First-principles data

formula, symmetry, system, method, remark, net magnetic moment of the simulation cell (spin only) [μB], largest local spin magnetic moment μ_spin [μB]
Cd4Zn3Te7, Imm2, "neutral Cu interstitial, 28-atom cell", DFT-LDA, "doubtful: the moment doesn't fit the electron count, so bands are partly filled on this k-mesh", 0.698, 0.154
TiSn3S7Se, R3m, "Bi substituting for Sn, 1 in 6", DFT-LDA, doubtful, 0.001, 0.000
ordered Cd0.375Hg0.125Zn0.5S, "Pm, no. 6", "Au_Zn defect (site 1 of 4), 1 out of 8", vdW-DF-cx, doubtful, 0.337, 0.088
CdSnO2, "P2_1/m, no. 11", "In_Sn defect (site 1 of 2), 1 out of 8", r2SCAN+D3(BJ), -, 1, 0.070